Computed values

Formula  Symmetry  System  Theory  Remark  Result
magnesium cobalt boride MgCo2B2  I4/mmm  (100)-oriented surface, 3.4 Å thin film  LDA  -  density of states within about 0.2 eV of the Fermi level 0.743 states/eV per atom
strontium platinum tin arsenide SrPt2SnAs  P21/m  -  r2SCAN  -  density of states within about 0.2 eV of the Fermi level 0.435 states/eV per atom
lanthanum gold aluminum silicide La3AuAl3Si2  P-62m  (10-10)-oriented surface, 6.2 Å thin film  HSE06  -  density of states within about 0.2 eV of the Fermi level 0.273 states/eV per atom
TiVAs  P4/nmm  (101) surface, 9.5 Å film  SOGGA  -  density of states within about 0.2 eV of the Fermi level 0.989 states/eV per atom
intermetallic Fe3Ni2  Pmna  (100)-oriented surface, 6.0 Å thin film  HSE06  doubtful: the cells may be in different spin or electronic states, so their differences needn't come from the stated change  density of states within about 0.2 eV of the Fermi level 0.457 states/eV per atom; spin polarisation near the Fermi level -41.53 %; largest spin moment on one atom 3.222 μB
intermetallic Zr3Co2Cu3  P-62m  -  HSE06  -  density of states within about 0.2 eV of the Fermi level 0.679 states/eV per atom
BaSc2S3  P-3m1  (11-20) surface, 5.7 Å film  vdW-DF3-opt2  -  density of states within about 0.2 eV of the Fermi level 0.532 states/eV per atom
intermetallic TiW2Mn  P4/nmm  (100)-oriented surface, 8.6 Å thin film  r2SCAN  doubtful: a missing or small moment may come from starting with too little spin, or none  density of states within about 0.2 eV of the Fermi level 0.828 states/eV per atom
intermetallic NiAu2Zn2  -  thin (001)-oriented layer, around 11 Å in thickness, indices relative to the ordered structure's axes  r2SCAN  -  density of states within about 0.2 eV of the Fermi level 0.428 states/eV per atom
niobium titanium carbide Nb5TiC6  C2/m  (010)-oriented surface, 14.1 Å thin film  r2SCAN  -  density of states within about 0.2 eV of the Fermi level 0.336 states/eV per atom
barium lanthanum selenide BaLa2Se3  P-3m1  (10-10)-oriented surface, 7.5 Å thin film  r2SCAN  -  density of states within about 0.2 eV of the Fermi level 0.917 states/eV per atom
NiAl2  I4/mmm  (100) surface, 4.0 Å film  mBEEF  -  density of states within about 0.2 eV of the Fermi level 0.594 states/eV per atom
intermetallic Ti5MnPt6  Immm  (001)-oriented surface, 11.8 Å thin film  r²SCAN+rVV10  doubtful  density of states within about 0.2 eV of the Fermi level 0.812 states/eV per atom; spin polarisation near the Fermi level -3.69 %; largest spin moment on one atom 4.042 μB
intermetallic Ca2Ir2Ni  Immm  (100)-oriented surface, 4.3 Å thin film  LDA  doubtful: the average over energy may be far from the value at the Fermi level itself, and can even change the other way  density of states within about 0.2 eV of the Fermi level 1.128 states/eV per atom
NbMoS3Se  Pm  sheet, 2 layers  HSE03  -  density of states within about 0.2 eV of the Fermi level 0.400 states/eV per atom
PtPd8Zn2  C2/m  (100) surface, 20.1 Å film  PBEsol  -  density of states within about 0.2 eV of the Fermi level 1.163 states/eV per atom
Sc3IrRh2Sn3  P-62m  -  r2SCAN  -  density of states within about 0.2 eV of the Fermi level 0.617 states/eV per atom
strontium gold silicide SrAu3Si2  C2/m  (100)-oriented surface, 14.6 Å thin film  HSE06  doubtful  density of states within about 0.2 eV of the Fermi level 0.218 states/eV per atom
intermetallic Ta8Zn  -  thin (110)-oriented layer, thickness t ≈ 14 Å  HSE06  -  density of states within about 0.2 eV of the Fermi level 0.732 states/eV per atom
TiIrCoAl  P4mm  -  r2SCAN  -  density of states within about 0.2 eV of the Fermi level 0.557 states/eV per atom; mean Fermi velocity 2.531 10⁵ m/s
zirconium titanium carbide Zr5TiC6  C2/m  (100)-oriented surface, 6.9 Å thin film  HSE06  -  density of states within about 0.2 eV of the Fermi level 0.106 states/eV per atom
copper phosphide CuP4  P21/c  (010)-oriented surface, 7.3 Å thin film  PBEsol  -  density of states within about 0.2 eV of the Fermi level 0.329 states/eV per atom
intermetallic Au6AgIn2  P42/mnm  (100)-oriented surface, 4.4 Å thin film  HSE06  doubtful  density of states within about 0.2 eV of the Fermi level 0.177 states/eV per atom
RhAl2  P-62m  (10-10) surface, 6.1 Å film  r2SCAN  -  density of states within about 0.2 eV of the Fermi level 0.419 states/eV per atom
BaAg2GaSn  P4/nmm  (100) surface, 9.5 Å film  PBEsol  -  density of states within about 0.2 eV of the Fermi level 0.564 states/eV per atom
intermetallic MnFeSn4  I422  -  r2SCAN  -  density of states within about 0.2 eV of the Fermi level 0.433 states/eV per atom; spin polarisation near the Fermi level -6.68 %; largest spin moment on one atom 3.026 μB
intermetallic AgCuSn  F-43m  (110)-oriented surface, 8.6 Å thin film  HSE12s  doubtful  density of states within about 0.2 eV of the Fermi level 0.254 states/eV per atom
ZrNbGa  P4/nmm  (100) surface, 3.8 Å film  HSE06  -  density of states within about 0.2 eV of the Fermi level 0.982 states/eV per atom
intermetallic ZrNbMn4  P-3m1  (10-10)-oriented surface, 12.5 Å thin film  TASK  -  density of states within about 0.2 eV of the Fermi level 0.634 states/eV per atom; spin polarisation near the Fermi level -18.75 %; largest spin moment on one atom 4.192 μB
Sc4SnC2Se  P-6m2  (11-20) surface, 8.5 Å film  PBEsol  doubtful  density of states within about 0.2 eV of the Fermi level 0.190 states/eV per atom
intermetallic Pt3Au2Cu4  C2/m  (001)-oriented surface, 15.6 Å thin film  r2SCAN  -  density of states within about 0.2 eV of the Fermi level 0.465 states/eV per atom
Lu5Ir2  C2/c  (001) surface, 10.4 Å film  HISS  -  density of states within about 0.2 eV of the Fermi level 0.683 states/eV per atom